Within DFT (PBEsol), ScC (scandium monocarbide) [Pnma] is found to have a net magnetic moment of 0.00 μB/atom.

Ge₂TeSe [Pm] was studied in r2SCAN+rVV10, where its volume equals 25.5 Å³/atom.

CoBe3 [P4/mmm] was studied in r2SCAN meta-GGA, where its density equals 4.30 g/cm³, its energy above competing phases equals 46 meV/atom, its cohesive energy equals 4.21 eV/atom and its states at Fermi level equals 0.41 per eV per atom.

SrYGa₃O₇ [Cmm2] was studied in the study of doping limits (r2SCAN, against HSE06's band edges), where its n-type doping limit below the conduction-band bottom equals 1.39 eV.

Within r2SCAN meta-GGA, Gd₂Mn₃Cu₉P₇ [P-6] is found to have a shear modulus of 59 GPa and a Young's modulus of 152 GPa.

Antimony dissolved at low concentration in Nb₄₈Si₁₅Sb [P1] was studied in r2SCAN meta-GGA, where its heat of solution of the dopant equals -0.44 eV, its heat of solution of the dopant at saturation equals 1.02 eV, its change of volume by one atom of the dopant equals 9.6 Å³ and its binding energy of the dopant with a vacancy equals 0.13 eV.

Within r2SCAN meta-GGA, LiTh₂Si₂ [P4/mbm] is found to have a volume of 23.4 Å³/atom.

Within r2SCAN meta-GGA, TaFeGe [P-62m] is found to have a largest atomic moment of 2.28 μB, a magnetisation of 0.00 T, a size of the spin polarisation at Fermi level of 0.00 % and a lead of parallel spins over the best other order of -102 meV per magnetic atom.

Within derived from HSE06, and from the study of self-trapping (r2SCAN, with the carrier's self-interaction removed), with any spin-orbit correction, HfZr₃O₈ [P1] is found to have a theoretical band gap, with any spin-orbit shift, less the depth of the self-trapped hole's level of 4.03 eV.

LiMo₂O₄ [Imma] was studied in r2SCAN+U+rVV10, where its formation energy equals -2.02 eV/atom.

Within r2SCAN+rVV10, Sr₃N₂ (strontium nitride) [Ia-3] is found to have a formation energy of -0.71 eV/atom. As measured, Sr3N2 (phase not stated) has a formation enthalpy of -382 kJ/mol (298 K).

The (10-11) surface of NaPO3NH3 [P63] was studied in r2SCAN meta-GGA, where its surface energy equals 0.74 J/m2.

Cs3GeSe3 [C2/c] was studied in r2SCAN+rVV10, where its theoretical least direct gap equals 2.05 eV.

Within r2SCAN meta-GGA, CaMg₂N₂ (calcium magnesium nitride) [P-3m1] is found to have a net magnetic moment of 0.00 μB/atom.

the AgCuAl₂S₄ (132) surface [I-4] was studied in r2SCAN meta-GGA, where its surface energy equals 0.68 J/m2.

the orthorhombic SmInO₃ (121) surface was studied in band alignment in G0W0 (on r2SCAN's bands) (remark: about 0.6 eV less on a face of like energy; 4f levels left out), where its ionisation energy by G0W0 equals 7.84 eV, its electron affinity by G0W0 equals 3.08 eV, its barrier for holes from rutile TiO2 by G0W0 equals -0.34 eV and its limiting barrier from rutile TiO2 by G0W0 equals -0.34 eV.

the Zr₂Sb₂H (001) surface [P-4m2] was studied in r2SCAN+rVV10, where its work function equals 4.58 eV.

The neutral nitrogen vacancy (V_N) in cation-ordered wurtzite Zn₃WN₄ was studied in r2SCANh, where its change of the net moment by a vacancy equals 1 μB.

Within r2SCAN meta-GGA, the double perovskite Ba₂CoMoO₆ (111) surface is found to have a surface energy of 0.95 J/m2.

Mo₃N₂ [C2/m] was studied in HSE06 hybrid DFT, where its theoretical band gap equals 0.00 eV.

Sc₅SbSe₄ [R-3m] was studied in r2SCAN meta-GGA, where its density equals 5.16 g/cm³, its energy above competing phases equals 39 meV/atom, its cohesive energy equals 4.94 eV/atom and its states at Fermi level equals 0.54 per eV per atom.

Within r2SCAN+rVV10, the Ga₄Bi₃As (331) surface [P-43m] is found to have a surface energy of 0.64 J/m2.

Within r2SCAN+rVV10, B₂CS [R3m] is found to have a theoretical least direct gap of 3.86 eV.

MgSn2Sb2 [Cmc21] was studied in r2SCAN+rVV10, where its net magnetic moment equals 0.00 μB/atom.